Computed values

formula & functional & minimum adatom–Au distance in the ground-state adsorption geometry [angstrom] & elevation above the unadsorbed surface's outermost atom at the energetically lowest site [angstrom] & atoms-in-molecules (AIM) charge at the lowest-energy site [e] & absolute Hirshfeld spin moment of the adatom at its most stable site [μB] & ΔE$_{hcp}$-fcc [eV] \\
\hline
individual manganese atom adsorbed on the (111) surface of gold under an equibiaxial compressive strain of 1.5% & r²SCAN+rVV10 & 2.58 & 1.97 & 0.85 & 4.89 & 0.014 \\